First-principles data

Al3 Pt1 Ta2 [#166], neutral N interstitial (N(i)), supercell of 24 atoms / r2SCAN+D3(BJ)-ATM / near-Fermi-level density of states (DOS, window half-width ≈ 0.4 eV): 0.348 states/eV per atom
L12 Pt3Al, Si substituting for Pt (Si(Pt)), x_Si = 16.7% / HSE06 hybrid DFT / near-Fermi-level density of states (DOS, window half-width ≈ 0.4 eV): 0.291 states/eV per atom
Ni1 Rh2 Zn3 [#164], Al substituting for Zn (Al(Zn)) (next to 1 Ni, 7 Rh and 6 Zn), 1 out of 18 / DFT-LDA / near-Fermi-level density of states (DOS, window half-width ≈ 0.4 eV): 0.471 states/eV per atom
Al9 Cu4 Ni2 [#164], neutral missing Cu atom (v(Cu)) (next to 8 Al and 3 Cu), supercell of 45 atoms / r2SCAN meta-GGA / near-Fermi-level density of states (DOS, window half-width ≈ 0.4 eV): 0.210 states/eV per atom
Ni3C [R-3c], O substituting for C, 1 in 8 / HSE06 hybrid DFT / near-Fermi-level density of states (DOS, window half-width ≈ 0.4 eV): 0.350 states/eV per atom
Co1 La12 Pt11 Sc6 [#38] / r2SCAN meta-GGA / near-Fermi-level density of states (DOS, window half-width ≈ 0.4 eV): 0.957 states/eV per atom
Nb2 Si2 Ti1 [#127] / rev-vdW-DF2 / near-Fermi-level density of states (DOS, window half-width ≈ 0.4 eV): 0.388 states/eV per atom
Cu1 In1 [#194], neutral B interstitial (B(i)), supercell of 24 atoms / HSE06 hybrid DFT (remark: doubtful) / near-Fermi-level density of states (DOS, window half-width ≈ 0.4 eV): 0.278 states/eV per atom
Ag1 In1 Se2 [#166], Hg substituting for Ag (Hg(Ag)), 1 out of 7 / HSE06 hybrid DFT / near-Fermi-level density of states (DOS, window half-width ≈ 0.4 eV): 0.085 states/eV per atom
hexagonal Sb2Te, Lu substituting for Sb (site 1 of 3), 1 in 24 / rVV10 / near-Fermi-level density of states (DOS, window half-width ≈ 0.4 eV): 0.269 states/eV per atom
MgPd4Zn3 [P4/mmm], neutral Pd-on-Zn antisite (site 2 of 3), 32-atom cell / r2SCAN meta-GGA / near-Fermi-level density of states (DOS, window half-width ≈ 0.4 eV): 0.212 states/eV per atom
Au5 In3 [#63] / r2SCAN-L / near-Fermi-level density of states (DOS, window half-width ≈ 0.4 eV): 0.324 states/eV per atom